DFT results

r²SCAN predicts that Ruddlesden-Popper Al2La2SrO7 (at 600 K) has a lattice thermal conductivity within one 100 nm grain (a) of 4.1 W/(m K), a lattice thermal conductivity within one 100 nm grain (b) of 4.1 W/(m K) and a lattice thermal conductivity within one 100 nm grain (c) of 3.0 W/(m K).

r²SCAN gives SrBaSi (space group Pnma) (at 300 K) a lattice thermal conductivity within one 100 nm grain (a) of 0.95 W/(m K), a lattice thermal conductivity within one 100 nm grain (b) of 1.0 W/(m K) and a lattice thermal conductivity within one 100 nm grain (c) of 0.87 W/(m K).

r2SCAN+U gives RuCo2Ba3O9 (space group Cm) (at 600 K) a lattice thermal conductivity within one 100 nm grain (a) of 1.9 W/(m K), a lattice thermal conductivity within one 100 nm grain (b) of 1.9 W/(m K) and a lattice thermal conductivity within one 100 nm grain (c) of 2.1 W/(m K).

r2SCAN+U predicts that CrAlCu2O4 (space group P-3m1) (at 600 K) has a lattice thermal conductivity within one 100 nm grain (a) of 13 W/(m K), a lattice thermal conductivity within one 100 nm grain (b) of 13 W/(m K) and a lattice thermal conductivity within one 100 nm grain (c) of 14 W/(m K).